With rev-vdW-DF2//r2SCAN+rVV10, we obtain for the reaction O-Al(iBu)2* → O-AlH(iBu)* + Me2C=CH2 (β-hydride elimination; following O-H* + Al(iBu)3 → O-Al(iBu)2* + isobutane; the grafted Al is bonded to one O and one OH of the surface) on low-cristobalite SiO2(101) carrying 4.9 single (Q³) SiOH groups per 100 Å² (1.63 nm² surface cell) (remark: not checked against measurements; a higher saddle may lie on the way) a barrier height ΔE‡ of 1.62 eV and a reverse activation barrier Ea,r with respect to the adsorbed products of 0.53 eV.